First-principles data

the gas-phase reaction InH2(iBu) → InH + isobutane / ωB97M-V//PBE0-D3(BJ) (remark: not checked against measurements; unsure, as CCSD(T) disagrees) / activation enthalpy at 298 K (one step) 226.8 kJ/mol / Gibbs energy of activation at 298 K and 1 bar (one step) 227 kJ/mol / Gibbs energy of activation at 500 K and 1 bar (one step) 227 kJ/mol / Gibbs energy of activation at 700 K and 1 bar (one step) 228 kJ/mol
the gas-phase reaction Si(iPr)Cl3 → SiHCl3 + propene / CCSD(T)//PBE0-D3(BJ) (remark: not checked against measurements) / activation enthalpy at 298 K (one step) 348.7 kJ/mol
gas-phase reaction BH2(OiPr) → BH + iPrOH / PBE0-D3(BJ) (remark: not checked against measurements; the saddle lies below the separated products) / activation enthalpy at 298 K (one step) 451.3 kJ/mol / activation entropy at 298 K and 1 bar (one step) 11 J/(mol K)
gas-phase reaction PdCp(allyl) + HF → PdCpF + propene / PBE0-D3(BJ) (remark: not checked against measurements; the saddle lies below the separated products; the products need a change of spin; the barrier from the reactants' complex may be much higher) / activation enthalpy at 298 K (one step, from separated reactants) 76.0 kJ/mol / activation entropy at 298 K and 1 bar (one step, from separated reactants) -135 J/(mol K)
gas-phase reaction AuMe3(PMe3) + HF → AuMe2F(PMe3) + CH4 / ωB97M-V//PBE0-D3(BJ) (remark: not checked against measurements; the barrier from the reactants' complex may be much higher) / activation enthalpy at 298 K (one step, from separated reactants) 58.2 kJ/mol / Gibbs energy of activation at 298 K and 1 bar (one step, from separated reactants) 100 kJ/mol / Gibbs energy of activation at 500 K and 1 bar (one step, from separated reactants) 129 kJ/mol / Gibbs energy of activation at 700 K and 1 bar (one step, from separated reactants) 159 kJ/mol
gas-phase reaction La(NMe2)3 + H2O → La(NMe2)2(OH) + HNMe2 / CCSD(T)//ωB97M-V (remark: not checked against measurements; the saddle lies below the separated products; the reactants first form a complex; a lower saddle may have been missed; the barrier from the reactants' complex may be much higher) / activation enthalpy at 298 K (one step, from separated reactants) -75.3 kJ/mol
gas-phase reaction S(NEt2)2 → SH(NEt2) + EtN=CHMe / ωB97M(2)//PBE0-D3(BJ) (remark: not checked against measurements) / activation enthalpy at 298 K (one step) 217.8 kJ/mol
gas-phase reaction B(NEtMe)3 + H2O → B(NEtMe)2(OH) + HNEtMe / ωB97M(2)//PBE0-D3(BJ) (remark: not checked against measurements; the barrier from the reactants' complex may be much higher) / activation enthalpy at 298 K (one step, from separated reactants) 102.8 kJ/mol
silyl-transfer reaction Al(CH3)2Cl + SiHCl3 → Al(SiCl3)(CH3)2 + HCl in the gas phase / PBE0-D3(BJ)//ωB97X-D3(BJ) (remark: not checked against measurements; the saddle lies below the separated products) / activation enthalpy at 298 K (from separated reactants, singlet path) 130.1 kJ/mol
the gas-phase reaction SiMeCl3 + HF → SiFCl3 + CH4 / ωB97M(2)//PBE0-D3(BJ) (remark: not checked against measurements; the barrier from the reactants' complex may be much higher) / activation enthalpy at 298 K (one step, from separated reactants) 175.0 kJ/mol
the gas-phase reaction SiH3(NMe2) → SiH(NMe2) + H2 / ωB97M(2)//PBE0-D3(BJ) (remark: the same calculation in ωB97M-V missed its lab check) / activation enthalpy at 298 K (one step) 262.9 kJ/mol
gas-phase reaction HfCpCl3 + Si(OH)(OSiH3)3 → HfCp(OH)Cl2 + SiCl(OSiH3)3, second reactant: a molecular model of a lone silanol; surface modeled: silica / PW6B95-D3(BJ)//ωB97X-D3(BJ) (remark: not checked against measurements; the saddle lies below the separated products; another of the model's groups binds in the highest saddle, which may lie too low) / activation enthalpy at 298 K (from separated reactants, singlet path) 12.1 kJ/mol